Computed values

GGA-PBEsol gives the (11-20) surface plane of Sc2SbTe (P6_3/mmc, no. 194) (t_film = 10.2 Å) a N(E) within ~0.2 eV of EF of 0.560 states/eV per atom.
r2SCAN+rVV10 predicts that Li2PtBr6 (P-31m, no. 162) has a calculated bandgap energy of 2.0 eV.
GGA-PBEsol predicts that a neutral manganese-on-nickel antisite defect (Mn(Ni)) in MnFe4CoNi2 (P2/m, no. 10) (supercell of 32 atoms) (remark: doubtful) has a mean radial displacement of the defect's first coordination shell (positive outward) of -0.004 Å and a greatest distance moved by any host atom of 0.023 Å.
HISS gives the (11-20) surface plane of Sc2CuGa3 (P3m1, no. 156) (t_film = 10.5 Å) a calculated bandgap energy of 0.0 eV.
r2SCAN+rVV10 predicts that a cobalt-for-gold substitution (Co(Au)) in AuTlS2 (P4/mbm, no. 127) (1 out of 8) has a net spin magnetization integrated over the cell of 1.926 Bohr magnetons and a maximum site-projected spin moment of 1.702 Bohr magnetons.
PET-MAD-S 1.6 (machine-learned potential) predicts that a neutral gold-on-zirconium antisite defect (Au(Zr)) in ZrRuAu2 (P4/mmm, no. 123) (32-atom simulation cell, with respect to the elemental phases) has an E_form of 2.6 eV.
EAM (force field) gives the (0001) surface of Mg3Zr4 (P63/m) (7.5 Å film) an E_surf of 1.2 J/m^2.
HSE06 hybrid DFT gives the (100) surface plane of Cr4Ru (I4/m, no. 87) (t_film = 9.6 Å) a work function Φ of 4.2 eV.